DFT results

Compound  Symmetry  Method  Mean electron effective mass [m_e]
CdCrO10Si4  P4/ncc  PBEsol  0.54